Calculated properties

PBEsol predicts that the band of the umbrella of CH3 bonded to N (6 modes per cell) at the reacting site after the step Ge-O-H* + Hf(NMe2)4 → Ge-O-Hf(NMe2)3* + HNMe2 (earlier: GeCl4 binds at O-H and loses Cl as HCl, then H2O replaces the grafted group's Cl with OH, releasing HCl (three times)) on hydroxylated (101) face of α-cristobalite SiO2 with 4.9 OH nm⁻² present as single silanols (1.6 nm² supercell) (remark: not checked against measurements; the product may have lower forms) has an IR intensity per cell from the dynamic dipole normal to the surface of 4.7 km/mol. PBEsol predicts that the band of the umbrella of SnH3 bonded to Si (one mode per cell) at the reacting site after the step SnH4(g) → SnH3* + H* (at two bonded surface atoms (bare Si and bare Si)) on otherwise H-covered Si(110) (1.3 nm² cell) (remark: not checked against measurements; the product may have lower forms) has an IR intensity per cell from the dynamic dipole normal to the surface of 95 km/mol.